| formula | symmetry | method | remark | result |
|---|---|---|---|---|
| face-centered cubic Rh(100)/cubic InP(100) interface | - | r2SCAN+rVV10 | this method failed a lab check: work of separation | W_sep 3.68 J/m^2 |
| Fe2Na2GeO6 | #78 | r2SCAN+U | - | magnetic moment 0.00 Bohr magnetons per atom |
| Pu2C3-type Y2C3(100)/cubic SrO(100) interface | - | r2SCAN+rVV10 | this method failed a lab check: work of separation | W_sep 1.18 J/m^2 |
| hexagonal WN(0001)/rhombohedral InF3(01-12) interface | - | r2SCAN+rVV10 | - | smallest cross-interface atomic separation 2.04 Å; interfacial dipole -0.0829 eV |